Simulation summary

Formula  Symmetry  Case  Functional  Remark  Result
bare anatase TiO2(101)  -  ligand transfer O* + Hacac → O-H* + acac*, which hands acac to a top Ti atom (originally bonded to 5 O), 1.55 nm² cell  r2SCAN+rVV10  -  r(O-Ti) at the TS, bond formed 2.49 angstrom; r(H-O) at the TS, bond formed 1.26 angstrom; H-O separation at the saddle point (bond broken in the reaction) 1.19 angstrom; minimum possible magnitude of the TS imaginary frequency 863 1/cm
a-GeS2  -  reaction Ge-S + HF → Ge-F + H-S of one molecule with one Ge-S bond, transition state for one 2.35 Å Ge–S bond chosen for a low TS energy, attacked Ge bonded to 2 S, leaving S bonded to 2 Ge with a bond angle of 83°  r2SCAN+rVV10  a learned potential made the glass; the attacked bond doesn't fully break  q_Bader(attacked Ge) 1.03 e; Bader charge on the leaving S atom -0.74 e; q_Bader(F of the molecule) -0.74 e; net atomic charge of the transferred H from Bader analysis 0.51 e
wurtzite GaN alloyed with Y at 16.7% of the cation sites  -  Ga40Y8N48 SQS (one configuration), (0001) film strained biaxially by +2%, homogeneous +P to -P or reverse switching through the layered hexagonal structure  r2SCAN  not checked against measurements  ferroelectric switching energy barrier 361.8 meV per formula unit; total energy change on polarization reversal with the dopant configuration frozen 0.9 meV per formula unit
isolated neutral Li–Si atom pair  -  lowest-energy electronic solution found, interaction potential in units of the bare nucleus–nucleus Coulomb energy  scalar-relativistic r2SCAN  not checked against measurements  Coulomb screening factor for atoms 0.05 Å apart 0.719; Coulomb screening factor for atoms 0.07 Å apart 0.645; Coulomb screening factor for atoms 0.1 Å apart 0.552; Coulomb screening factor for atoms 0.125 Å apart 0.486; Coulomb screening factor for atoms 0.15 Å apart 0.431; Coulomb screening factor for atoms 0.2 Å apart 0.346
OH-terminated amorphous Al2O3 (7.2 OH nm⁻²)  -  surface O atom (bonded to H and 2 Al, and to Zr of the adsorbate; donating an H bond to O; 1.3 Å below the adsorbate-free surface's top heavy atom) beside intact adsorbed ZrCl4, surface coverage 0.90 nm⁻²  r2SCAN on r2SCAN+rVV10 geometries  one small patch, and a learned potential made the glass; the surface is metastable, as it has a lower form; a bond of the surface opens  ground-state Bader charge of O -1.53 e; O Bader charge (core-hole state, incl. hole charge) -0.98 e
the 180° domain wall on (11-20) in wurtzite AgI  -  the armchair inversion boundary, at -3% biaxial strain across the polar axis  r2SCAN+rVV10  not checked against measurements; the cell's two walls may interact; a lower form on the path isn't counted  domain wall formation energy per unit area -2.2 mJ/m²; ΔE‡ for a one-step displacement of the whole domain wall, per wall area 37.2 mJ/m²; activationless field for motion of the whole domain wall at 0 K 33 MV/cm
the reaction SiH2Cl* → SiH2* + Cl* on Si-terminated TaSi2(10-12)  -  -  RPBE//rev-vdW-DF2  -  intrinsic activation energy of the surface step, from the adsorbed reactant 0.31 eV
the reaction OH* → H* + O* on Ir(111)  -  -  RPBE//rev-vdW-DF2  not checked against measurements  ΔE of reaction with adsorbates at infinite separation -0.20 eV
Si (001) (2×1 phase, H-capped elsewhere)  -  band of the bend of GeH bonded to Cl and two Si (the lower in wavenumber of 2 such; one mode per cell) at the reacting site before the step Cl* + H* → HCl(g) (with one atom from each of two neighbouring top atoms that aren't dimerised (GeH-Cl and GeH-H); each site atom also has an outer H), cell area 2.4 nm²  PBEsol  not checked against measurements; rough, from few k-points  integrated IR absorption intensity per cell, summed over both in-plane polarisations 1200 km/mol
reaction Nb(CH3NCH2)* → Nb* + CH3NCH2* on Si-terminated NbSi2(10-12)  -  -  rev-vdW-DF2  this method missed its lab check; the surface itself rearranges  intrinsic activation energy of the surface step, from the adsorbed reactant 1.19 eV
isolated neutral Ag–Cd atom pair  -  lowest state found, E(AB) − E(A) − E(B)  scalar-relativistic Hartree-Fock  not checked against measurements  interatomic potential at 0.8 Å 628.4 eV; interatomic potential at 0.9 Å 394.8 eV; interatomic potential at 1 Å 257.1 eV; interatomic potential at 1.1 Å 168.7 eV; interatomic potential at 1.2 Å 112.9 eV; interatomic potential at 1.3 Å 76.43 eV
bare, unpassivated (100) TiN  -  C atom (bonded to 3 H and Si; one of 2 alike) of intact adsorbed SiMe2(NMe2)2, surface coverage 0.86 nm⁻²  r2SCAN+rVV10  -  C–H bond length 1.09 angstrom; C–Si bond length 1.86 angstrom; height above the topmost non-hydrogen atom of the adsorbate-free surface 3.2 angstrom
slab model of the antipolar orthorhombic Pbca Hf0.5Zr0.5O2 (211) surface (free-standing, 2 cation layers)  -  Miller indices referred to a 10.0 × 5.2 × 5.1 Å cell, alternating Hf and Zr planes, clean surface  r2SCAN on r2SCAN+rVV10 geometries  not checked against measurements  bulk energy difference ΔE, parent phase minus monoclinic (P21/c) phase 40.9 meV per cation
isolated neutral Co–Hg atom pair  -  lowest electronic state found, classical scattering, repulsive part of the potential, vs. center-of-mass energy  scalar-relativistic MP2  not checked against measurements; less sure, as one determinant describes the pair poorly; far from CCSD(T), as second order isn't enough  momentum-transfer cross section at 100 eV 4.63 Å²; momentum-transfer cross section at 300 eV 2.91 Å²
single N-for-O substitution in an amorphous oxide with cation composition In:Ga:Zn = 2:3:1  -  3-fold O site, pre-defect distances 1.83/1.87 Å to Ga and 2.16 Å to In  r2SCAN  a learned potential made the glass; not checked against measurements, and a related check on crystals missed; the RPA puts such levels lower in energy; one site in one model  (−1/+1) thermodynamic transition level below the conduction band edge 0.94 eV
gaseous AlH(NMe3)  -  name: hydrido(trimethylamine)aluminium  CCSD(T)//ωB97X-D3(BJ)  not checked against measurements; more diffuse functions might bind the anion more; the ion is at best metastable; a dipole-bound anion wouldn't show in this basis  EA (adiabatic, anion made up of loosely associated fragments) -0.41 eV
amorphous oxide of In and Zn in the atomic ratio 1:3  -  O atom (bonded to 1 In and 4 Zn; 3.02 Å from the defect) at an O vacancy (charge 0; the missing O was bonded to 2 In and 2 Zn; nearest metals Zn at 1.5 Å, In at 1.9 Å, In at 2.4 Å, Zn at 2.6 Å and Zn at 3.0 Å)  r2SCAN  not checked against measurements; a learned potential made the glass; it may ionize in a larger cell; includes a lasting rearrangement of the glass; with the core hole its sign may differ  initial-state O 1s core-level binding energy shift relative to the O average in the defect-free film -0.07 eV; initial-state ΔBE(O 1s) vs. the same atom without the defect 0.06 eV
Al/Ni-terminated NiAl(110) with adsorbed CH3C(CH)CH2  -  -  rev-vdW-DF2  this method missed its lab check  ΔE_form (ref. CH4(g) and H2(g)) 3.78 eV
(20-25) TB in WC-type MoP  -  -  RPBE  not checked against measurements; a lower structure may exist; may depend on the cell's size  E_GB 1.470 J m-2
tantalum nitride  P-6m2  random distribution of Al on the Ta sublattice, 5.9 defects per 100 lattice sites, i.e. 12% of the Ta sublattice, static lattice, directionally averaged  LDA + Kubo-Greenwood on PBEsol geometries  not checked against measurements; unreliable and perhaps mostly an artifact, as the method gives even the perfect crystal a sizable resistivity; the host has few or slow carriers, so it may be off severalfold  residual (zero-temperature) resistivity 407 uOhm cm; ratio of residual resistivity ρ_0 to defect content 69 μΩ cm per % of sites
C2WY  Pnma  r2SCAN-optimized geometry with lattice parameters b < a < c  r2SCAN+SOC  -  mean Fermi velocity v_F 4.27 ×10⁵ m/s
reaction HCOOH* → HCO* + OH* on Ru(0001) precovered with 1.3 PhEt per nm²  -  1.59 nm² cell, PhEt: ethylbenzene  optB88-vdW//rev-vdW-DF2  the same calculation in rev-vdW-DF2 missed its lab check on clean surfaces' barriers  intrinsic activation energy of the surface step, from the adsorbed reactant 0.17 eV
gas-phase reaction Ga(vinyl)3 → Ga(vinyl)2 + vinyl  -  -  r2SCAN-D4//PBE0-D3(BJ)  not checked against measurements  bond dissociation enthalpy, ΔH_298 331.1 kJ/mol
3C-SiC  F-43m  B on C's site, charge -1, no free-carrier scattering, 1e20 defects/cm³  r2SCAN + T-matrix and Boltzmann transport  this method missed its lab check on dopants that give free carriers; the defect's scattering is probably a little low; the change in the bonds probably reaches beyond the atoms calculated  reduction in lattice thermal conductivity at 300 K 9.5 %; increase in thermal resistivity at 300 K 0.21 m K/kW
SiH2OH adsorbed on the Mo(110) surface  -  -  RPBE//rev-vdW-DF2  the same calculation in rev-vdW-DF2 missed its lab check; some starts fell apart, so it may be short-lived  ΔE_form with H2O, SiH4 and H2 gases as the energy reference -2.18 eV
a 5-layer stack of BN in Ab Bc Cb Ac Cb stacking  -  sites lettered from the bottom, anions in capitals  HSE06 on r2SCAN+rVV10 geometries  not checked against measurements  VB edge position at K relative to E_vac on the upper side -6.514 eV; share of the VBM partial charge density in layer 1 from the bottom 100 %; share of the VBM partial charge density in layer 2 from the bottom 0.00 %; share of the VBM partial charge density in layer 3 from the bottom 0.00 %; share of the VBM partial charge density in layer 4 from the bottom 0.00 %; share of the VBM partial charge density in layer 5 from the bottom 0.00 %
gas-phase dissociative electron attachment e⁻ + GaH3(NCMe) → GaH3⁻ + MeCN  -  NCMe: acetonitrile  CCSD(T)//ωB97X-D3(BJ)  not checked against measurements  thermochemical threshold at 0 K 0.29 eV
amorphous InGaZnO4 of low density (4.75 g/cm³)  -  Ga atom (neighbours O at 1.82, 1.84, 1.97 and 2.02 Å; H at 1.95 Å; nearest metal Zn at 2.89 Å; 1.95 Å from the defect) at interstitial H (charge 0; as H on metal; nearest metals Zn at 1.7 Å, Ga at 2.0 Å, Zn at 3.3 Å, Zn at 3.7 Å and In at 3.7 Å)  HSE06 on r2SCAN geometries  a learned potential made the glass; the structure isn't a minimum in HSE06; this form is never the stable one in HSE06  l = 0 component of the spin population in the atom's PAW augmentation sphere -0.007 electrons; n_p↑ − n_p↓ within the atomic PAW sphere 0.000 electrons; on-site d spin population (PAW sphere) 0.014 electrons
(10-10)-oriented β-phase Si3N4 with 3 F in place of each of 2.3 N atoms per nm² of its originally bare surface  -  reaction N(surface) + 3/2 F2(g) → 3 F(surface) + 1/2 N2(g), 1.32 nm² surface cell  r2SCAN+rVV10  not checked against measurements; a rebuilt layer, which a real surface needn't reach  mean energy of reaction for building up this coverage from zero -15.05 eV
amorphous oxide of In and Zn in the atomic ratio 1:2  -  Zn atom (bonded to 4 O; 3.69 Å from the defect) at interstitial H (charge -1; as H on metal; nearest metals Zn at 1.7 Å, Zn at 1.8 Å, In at 2.1 Å, Zn at 3.1 Å and Zn at 3.7 Å)  r2SCAN  such values missed their lab check; a learned potential made the glass; usually not the lowest form at this charge  ⁶⁷Zn quadrupolar coupling constant C_Q 41.7 MHz; η_Q 0.49
isolated neutral Co–Sn atom pair  -  lowest-lying state found, unrestricted orbitals  scalar-relativistic MP2  less sure, as one determinant describes the pair poorly; unlike r2SCAN's  number of excess majority-spin electrons at a distance of 1.2 Å 3; number of excess majority-spin electrons at a distance of 1.8 Å 3; number of excess majority-spin electrons at a distance of 2.2 Å 3
zinc-blende GaAs  F-43m  Re on Ga's site, net spin 1 μB at charge +1 and 0 μB at charge 0  HISS  such barriers missed their lab check, and real ones can be far lower  Marcus barrier for hole capture in charge state 0 0.28 eV